Within r2SCAN, AlCu3Ta (Cmcm) is found to have a mass per unit volume of 9.913 g/cc, an average nearest-neighbor distance of 2.556 Å, a lattice parameter a of 4.212 Å, a b-axis lattice constant of 15.05 Å, a unit-cell parameter c of 4.211 Å and an average Ta-site bond length (14 nearest neighbors) of 2.775 Å. C18H16Se2 (P2_1/c) was studied in r2SCAN+D3(BJ), where its mass per unit volume equals 1.754 g/cc, its average nearest-neighbor distance equals 1.199 Å, its lattice parameter a equals 12.13 Å, its b-axis lattice constant equals 8.148 Å, its unit-cell parameter c equals 7.842 Å and its conventional unit cell angle β equals 107.5 degrees. NbTa2AsO10 (Cm) was studied in PBEsol, where its mass per unit volume equals 6.440 g/cc, its average nearest-neighbor distance equals 1.862 Å, its lattice parameter a equals 7.571 Å, its b-axis lattice constant equals 7.430 Å, its unit-cell parameter c equals 6.817 Å and its conventional unit cell angle β equals 111.9 degrees. TiMnCl6 (R-3) was studied in r2SCAN, where its mass per unit volume equals 2.893 g/cc, its average nearest-neighbor distance equals 2.374 Å, its lattice parameter a equals 6.133 Å, its unit-cell parameter c equals 16.68 Å and its average Cl-site bond length (2 nearest neighbors) equals 2.435 Å. Within PBEsol, AgRh3Ir2 (P3m1) is found to have a mass per unit volume of 15.59 g/cc, an average nearest-neighbor distance of 2.661 Å, a lattice parameter a of 2.715 Å, a unit-cell parameter c of 13.37 Å and an average Rh-site bond length (12 nearest neighbors) of 2.703 Å. Within PBEsol, LiSbO2 (P4/nmm) is found to have a mass per unit volume of 5.126 g/cc, an average nearest-neighbor distance of 2.025 Å, a lattice parameter a of 3.328 Å, a unit-cell parameter c of 9.399 Å and an average distance from the Sb site to its first coordination shell of 1.932 Å. Within r2SCAN+rVV10, NiTe2O6F2 (P-3) is found to have a mass per unit volume of 5.306 g/cc, an average nearest-neighbor distance of 1.976 Å, a lattice parameter a of 5.380 Å, a unit-cell parameter c of 5.591 Å and an average Ni-site bond length (6 nearest neighbors) of 2.036 Å. Ge7S2Se2Te3 (R-3m) was studied in r2SCAN, where its mass per unit volume equals 5.685 g/cc, its average nearest-neighbor distance equals 2.823 Å, its lattice parameter a equals 4.043 Å, its unit-cell parameter c equals 68.91 Å and its average Ge-site bond length (6 nearest neighbors) equals 2.856 Å. TaZn8 (I4/mmm) was studied in r2SCAN, where its mass per unit volume equals 8.726 g/cc, its average nearest-neighbor distance equals 2.650 Å, its lattice parameter a equals 9.961 Å, its unit-cell parameter c equals 2.700 Å and its average Zn-site bond length (10 nearest neighbors) equals 2.701 Å. Within HSE06, TaLaMg2O6 (R-3) is found to have a mass per unit volume of 6.032 g/cc, an average nearest-neighbor distance of 2.041 Å, a lattice parameter a of 5.565 Å, a unit-cell parameter c of 14.30 Å and an average Mg-site bond length (6 nearest neighbors) of 2.162 Å. Ag6NbZr (Amm2) was studied in r2SCAN, where its mass per unit volume equals 9.534 g/cc, its average nearest-neighbor distance equals 2.807 Å, its lattice parameter a equals 5.650 Å, its b-axis lattice constant equals 6.868 Å, its unit-cell parameter c equals 22.39 Å and its average Ag-site bond length (12 nearest neighbors) equals 2.974 Å. Al5P2Bi3 (Imm2) was studied in r2SCAN, where its mass per unit volume equals 5.110 g/cc, its average nearest-neighbor distance equals 2.510 Å, its lattice parameter a equals 4.225 Å, its b-axis lattice constant equals 21.36 Å, its unit-cell parameter c equals 5.931 Å and its average Bi-site bond length (4 nearest neighbors) equals 2.709 Å. Mg4RbPAs2 (P4/mmm) was studied in PBEsol, where its mass per unit volume equals 3.028 g/cc, its average nearest-neighbor distance equals 2.764 Å, its lattice parameter a equals 4.396 Å, its unit-cell parameter c equals 10.32 Å and its average Rb-site bond length (20 nearest neighbors) equals 4.055 Å. Within HSE06, NbCs3O4 (I-42m) is found to have a mass per unit volume of 4.153 g/cc, an average nearest-neighbor distance of 2.272 Å, a lattice parameter a of 6.198 Å, a unit-cell parameter c of 11.56 Å and an average Cs-site bond length (4 nearest neighbors) of 2.975 Å. Bi3Cu4Rb (P4/mmm) was studied in r2SCAN, where its mass per unit volume equals 8.510 g/cc, its average nearest-neighbor distance equals 2.815 Å, its lattice parameter a equals 3.742 Å, its unit-cell parameter c equals 13.47 Å and its average Cu-site bond length (9 nearest neighbors) equals 2.811 Å. Within r2SCAN, InMnTiC (P6_3mc) is found to have a mass per unit volume of 6.626 g/cc, an average nearest-neighbor distance of 2.293 Å, a lattice parameter a of 3.120 Å, a unit-cell parameter c of 13.66 Å and an average Mn-site bond length (3 nearest neighbors) of 2.095 Å. PtRuSr8O12 (R-3) was studied in r2SCAN, where its mass per unit volume equals 6.019 g/cc, its average nearest-neighbor distance equals 2.239 Å, its lattice parameter a equals 9.786 Å, its unit-cell parameter c equals 11.87 Å and its average Pt-site bond length (6 nearest neighbors) equals 2.072 Å. Within r2SCAN, V2ZrC2 (Immm) is found to have a mass per unit volume of 5.854 g/cc, an average nearest-neighbor distance of 2.072 Å, a lattice parameter a of 3.113 Å, a b-axis lattice constant of 3.996 Å, a unit-cell parameter c of 9.900 Å and an average V-site bond length (4 nearest neighbors) of 2.024 Å. Sn2SSe3 (Cm) (ordered Cm structure with 46% unlike-atom pairs) was studied in r2SCAN+D3(BJ), where its mass per unit volume equals 4.366 g/cc, its average nearest-neighbor distance equals 2.488 Å, its lattice parameter a equals 11.17 Å, its b-axis lattice constant equals 6.598 Å, its unit-cell parameter c equals 11.17 Å and its conventional unit cell angle β equals 110.7 degrees. Within r2SCAN+D3(BJ), Sc5SbS4Te5 (P3m1) is found to have a mass per unit volume of 4.664 g/cc, an average nearest-neighbor distance of 2.726 Å, a lattice parameter a of 3.970 Å, a unit-cell parameter c of 29.03 Å and an average distance from the Sc site to its first coordination shell of 2.706 Å. LaBaO6I (P312) was studied in PBEsol, where its mass per unit volume equals 5.253 g/cc, its average nearest-neighbor distance equals 2.045 Å, its lattice parameter a equals 5.844 Å, its unit-cell parameter c equals 5.335 Å and its average La-site bond length (6 nearest neighbors) equals 2.393 Å. Cu2CdGeS4 (P1) was studied in HSE06, where its mass per unit volume equals 4.541 g/cc, its average nearest-neighbor distance equals 2.289 Å, its lattice parameter a equals 6.617 Å, its b-axis lattice constant equals 6.618 Å and its unit-cell parameter c equals 7.748 Å. When Cu2CdGeS4 (orthorhombic, Pmn21) is measured, the density is 4.6 g/cm³ (from X-ray cell). Within r2SCAN, Bi2ZrTi3P2 (P-3m1) (ordered P3m1 structure with 4% unlike-atom pairs) is found to have a mass per unit volume of 7.568 g/cc and an average nearest-neighbor distance of 2.596 Å. CoSn2 (Fddd) was studied in PBEsol, where its mass per unit volume equals 9.168 g/cc, its average nearest-neighbor distance equals 2.648 Å, its lattice parameter a equals 5.215 Å, its b-axis lattice constant equals 9.586 Å, its unit-cell parameter c equals 17.18 Å and its average Sn-site bond length (4 nearest neighbors) equals 2.703 Å.